Sc2Zr3TaN6 (space group C2/m) | r²SCAN | resistivity times mean free path along worst axis: 15.6 ×10⁻¹⁶ Ω m²
Sr2Pd3Cu (space group P6_3/mmc) | r²SCAN | resistivity times mean free path along worst axis: 28.6 ×10⁻¹⁶ Ω m²